Computed values

HISS gives a (100)-oriented Zn₂AuPd₈ surface (C2/m) (13.1 Å film) a density of states within about 0.2 eV of the Fermi level of 0.436 states/eV per atom.

r²SCAN+SOC predicts that a (100)-oriented CuScY surface (P4/nmm) (11.1 Å film) has a density of states within about 0.2 eV of the Fermi level of 1.069 states/eV per atom.

r²SCAN+SOC predicts that a (001)-oriented IrLaGe₂ surface (Cmcm) (8.7 Å film) has a density of states within about 0.2 eV of the Fermi level of 0.580 states/eV per atom.

PBEsol predicts that the (10-10) surface of WRu5 (P-62m) (12.2 Å film) has a density of states within about 0.2 eV of the Fermi level of 1.110 states/eV per atom.

HSE06 gives a (110)-oriented MnMoNbTa surface (F-43m) (4.4 Å film) (remark: doubtful) a density of states within about 0.2 eV of the Fermi level of 0.837 states/eV per atom.

r²SCAN+SOC predicts that SrMg2Pt (R3m) has a density of states within about 0.2 eV of the Fermi level of 0.522 states/eV per atom and a mean Fermi velocity of 5.824 10⁵ m/s.

r²SCAN+D3(BJ) predicts that the (010) surface of TaMoN (Cm) (7.3 Å film) has a density of states within about 0.2 eV of the Fermi level of 0.560 states/eV per atom.

PBEsol gives a (110)-oriented Zn₂Mg₃Sr₄ surface (C2/m) (8.5 Å film) a density of states within about 0.2 eV of the Fermi level of 0.983 states/eV per atom.

r2SCAN predicts that a (001)-oriented Cr₂Ti₃N₅ surface (Immm) (7.3 Å film) has a density of states within about 0.2 eV of the Fermi level of 0.332 states/eV per atom, a spin polarisation near the Fermi level of -41.76 % and a largest spin moment on one atom of 2.575 μB.

TASK predicts that the (101) surface of Sr2Cu6As5 (I4/mmm) (4.1 Å film) has a density of states within about 0.2 eV of the Fermi level of 0.243 states/eV per atom.

PBEsol predicts that Pb2CdSSe2 (I4mm) has a density of states within about 0.2 eV of the Fermi level of 0.082 states/eV per atom.

SCAN+rVV10 gives a (100)-oriented Ru₂LaSi₂N surface (I4/mmm) (4.1 Å film) (remark: doubtful) a density of states within about 0.2 eV of the Fermi level of 0.399 states/eV per atom.